According to PBE0-D3(BJ)//ωB97X-D3(BJ), the gas-phase ion-pair formation e⁻ + GeMe3(acac) → GeMe2(acac)⁺ + CH3⁻ + e⁻ (acac: acetylacetonato) (remark: not checked against measurements) has a thermochemical reaction threshold ΔE(0 K) of 7.52 eV. According to harmonic transition-state theory on rev-vdW-DF2, the reaction Al(N(CH3)2)2* + NiCl2* → Al(N(CH3)2)2Cl* + NiCl* on Al/Ni-terminated NiAl(110) (remark: this method missed its lab check on barriers; a lower minimum lies just before the saddle) has a 200 °C forward rate constant per site at unit coverages, log10(k/s⁻¹) of 13.0, a 300 °C forward rate constant per site at unit coverages, log10(k/s⁻¹) of 13.1 and a 400 °C forward rate constant per site at unit coverages, log10(k/s⁻¹) of 13.1.